crystal & symmetry & method & result \\
\hline
ScSbSe3 & R3m & r²SCAN+SOC & energy separation of the spin-split valence bands 65 meV; coefficient α of the SOC-induced valence-band spin splitting 0.54 eV Å; conduction band spin-splitting energy 230 meV; conduction-band spin-splitting constant α 1.9 eV Å \\
monoclinic barium tetrachloroaluminate (BaAl$_{2}$Cl$_{8}$) & P2/c, No. 13 & r²SCAN+SOC & energy separation of the spin-split valence bands 0.00 meV; coefficient α of the SOC-induced valence-band spin splitting 0.00 eV Å; conduction band spin-splitting energy 0.00 meV; conduction-band spin-splitting constant α 0.00 eV Å \\
Na4Ga3Ge3O12I & P-43n & r²SCAN+SOC & energy separation of the spin-split valence bands 0.00 meV; conduction band spin-splitting energy 0.00 meV \\
CsI$_2$Tl & No. 123 & r²SCAN+SOC & energy separation of the spin-split valence bands 0.00 meV; coefficient α of the SOC-induced valence-band spin splitting 0.00 eV Å; conduction band spin-splitting energy 0.00 meV; conduction-band spin-splitting constant α 0.00 eV Å \\
triclinic C$_{15}$H$_{10}$BrClO & P$\bar{1}$, No. 2 & r²SCAN+SOC & energy separation of the spin-split valence bands 0.00 meV; coefficient α of the SOC-induced valence-band spin splitting 0.00 eV Å; conduction band spin-splitting energy 0.00 meV; conduction-band spin-splitting constant α 0.00 eV Å \\
tetragonal Cs$_{2}$CuAuH$_{6}$ & I4/mmm, No. 139 & r²SCAN+SOC & energy separation of the spin-split valence bands 0.00 meV; coefficient α of the SOC-induced valence-band spin splitting 0.00 eV Å; conduction band spin-splitting energy 0.00 meV; conduction-band spin-splitting constant α 0.00 eV Å \\
Rb2HfTeS2 & Cmcm & r²SCAN+SOC & energy separation of the spin-split valence bands 0.00 meV; coefficient α of the SOC-induced valence-band spin splitting 0.00 eV Å; conduction band spin-splitting energy 0.00 meV; conduction-band spin-splitting constant α 0.00 eV Å \\
tetragonal Cs$_{4}$GaCl$_{5}$ & I4, No. 79 & r²SCAN+SOC & energy separation of the spin-split valence bands 0.00 meV; conduction band spin-splitting energy 10 meV \\